DFT results

We ran r2SCAN+rVV10 on a short-circuited W(110)/ZrO2(001)/W(110) capacitor with a polar Pca2_1 film (8 cation planes thick, bcc W strained to fit the film, abrupt single-domain model, polarization counted from cubic fluorite, with 1/2 H added for each outermost cation at its top interface, polarized toward the top interface) (remark: not checked against measurements; includes any change in the interface's reconstruction) and found that its energy change from the stoichiometric interface, relative to H2 at 0 K, uncorrected is -0.70 eV per H added.